DFT-HSE06 predicts that Ba2CaF8 in #12 has a magnitude of the largest F magnetic moment within atomic spheres of 0.42 Bohr magnetons. DFT-r2SCAN gives LiSr2TcN4 in #11 an average QTAIM charge of Li of 0.88 e, an average QTAIM charge of Sr of 1.52 e, an average QTAIM charge of Tc of 1.90 e and an average QTAIM charge of N of -1.46 e. DFT-r2SCAN gives ScSn2 in Cmmm a ħω_p of 4.38 eV, a vF,rms of 6.73 ×10⁵ m/s, a ρ·λ of 18.5 ×10⁻¹⁶ Ω m², a minimum plasma frequency of 4.06 eV, a largest principal plasma frequency of 4.61 eV and a ρλ product along the best axis of 17.3 ×10⁻¹⁶ Ω m². DFT-r2SCAN predicts that La6Ru3Bi in #11 has a DOS at the Fermi level of 0.54 per eV per atom. r2SCAN+U gives Mg(VO)2(PO4)2 in #5 a principal component of the electric field gradient at the magnesium site of -0.85 ×10²¹ V/m², a η of the EFG at Mg of 0.49, a magnitude of the Mg quadrupole coupling constant of 4.10 MHz, a highest ν_NQR(Mg) of 1.18 MHz, a principal component of the electric field gradient at the vanadium site of 11.3 ×10²¹ V/m² and a η of the EFG at V of 0.14. DFT-r2SCAN predicts that La2Pd4SnSi3 in #115 has a stiffness coefficient c11 of 180 GPa, a stiffness coefficient c12 of 69.7 GPa, a stiffness coefficient c13 of 107 GPa, a stiffness coefficient c33 of 161 GPa, a stiffness coefficient c44 of 56.5 GPa and a stiffness coefficient c66 of 35.4 GPa. DFT-r2SCAN predicts that TiNiPdZn in #119 has a lightness (L*) of 80, an a* coordinate in CIELAB color space of -4, a colour coordinate b* of 2 and a C* value in CIELAB color space of 4. DFT-r2SCAN predicts that the Mössbauer signal from 119Sn nuclei in LaRhCuGaSn in #129 has a Sn IS vs. CaSnO3 or SnO2 of 1.66 mm/s, a Sn Mössbauer ΔEQ of 0.76 mm/s, a principal component of the electric field gradient at the tin site of -9.18 ×10²¹ V/m² and a η of the EFG at Sn of 0.00. DFT-r2SCAN predicts that Y3IrPt2In2Sn in Amm2 has a ρλ along the worst axis of 24.0 ×10⁻¹⁶ Ω m². DFT-HSE06 predicts that Bi3O2(PO4)2 in #2 has a theoretical energy gap of 0.00 eV. r2SCAN+rVV10 predicts that SrSn5Se6 in #12 has an effective electron mass in the a direction of 0.11 m_e, an out-of-plane (⊥ ab) electron effective mass m* of 0.17 m_e and an electron effective mass along [010] of 0.21 m_e. DFT-r2SCAN predicts that SrAg2RhF8 in #10 has a ρλ along the worst axis of 105 ×10⁻¹⁶ Ω m² and a transport spin polarization of -100 %. DFT-r2SCAN gives CeNiAs in P-6m2 a magnitude of the As quadrupole coupling constant of 27.7 MHz and a highest ν_NQR(As) of 13.9 MHz. DFT-r2SCAN gives Cs2AcIO6 in R-3m a shortest I–O bond length of 1.89 angstrom, a shortest Ac–O bond length of 2.41 angstrom and a shortest Cs–O bond length of 2.96 angstrom. DFT-r2SCAN predicts that La2Ag3Au in #25 has an ε2^inter(3 eV) of 5.1 and an ε2^inter(5 eV) of 6.1. DFT-r2SCAN predicts that Ta4Ir5Zn in P4/mmm has an ε2^inter(3 eV) of 24 and an ε2^inter(5 eV) of 12. DFT-r2SCAN gives HfMnRh6 in #123 a principal component of the electric field gradient at the hafnium site of -1.33 ×10²¹ V/m², a η of the EFG at Hf of 0.00, a magnitude of the Hf quadrupole coupling constant of 108 MHz, a highest ν_NQR(Hf) of 23.2 MHz, a principal component of the electric field gradient at the manganese site of 0.33 ×10²¹ V/m² and a η of the EFG at Mn of 0.00. DFT-r2SCAN gives Tm3Ni7B2 in #194 a ρλ along the worst axis of 23.7 ×10⁻¹⁶ Ω m². DFT-r2SCAN predicts that TiVMn2 in Fm-3m has an ε2^inter(0.5 eV) of 36, an ε2^inter(0.75 eV) of 45, an ε2^inter(1 eV) of 45, an ε2^inter(1.25 eV) of 34, an ε2^inter(1.5 eV) of 28 and an ε2^inter(2 eV) of 20. DFT-r2SCAN predicts that LaIr2Ga9 in #191 has a theoretical Eg (with SOC) of 0.00 eV. r2SCAN+U shifted to the HSE06 gap predicts that Mn(SO4)2 (manganese(IV) sulfate) in #146 has a static index of refraction (electronic only) of 2.11, an ε_inf of 4.45, a refractive index at 589 nm of 2.63, a long-wavelength Δn of 0.036, a Δn at 589 nm of 0.002 and a direct absorption edge (α = 1 μm⁻¹) of 2.09 eV. r2SCAN+U gives KMnAlO4 in #10 a number of electrons in occupied 3p states per K atom of 5.9, a mean energy of the filled potassium 3p states measured from the valence band edge of -11.66 eV, a number of electrons in occupied 3d states per Mn atom of 4.8, a mean energy of the filled manganese 3d states measured from the valence band edge of -3.32 eV, a number of electrons in occupied 3p states per Al atom of 0.6 and a mean energy of the filled aluminum 3p states measured from the valence band edge of -3.36 eV. DFT-r2SCAN predicts that Fe2Ga3 in P-3m1 has a maximum sphere-projected spin moment of 2.44 Bohr magnetons. r2SCAN+rVV10 predicts that C10H20N2NiS4 in P21/c has a principal component of the electric field gradient at the nitrogen site of -6.81 ×10²¹ V/m², a η of the EFG at N of 0.03, a magnitude of the N quadrupole coupling constant of 3.36 MHz, a highest ν_NQR(N) of 2.54 MHz, a principal component of the electric field gradient at the nickel site of -16.4 ×10²¹ V/m² and a η of the EFG at Ni of 0.09.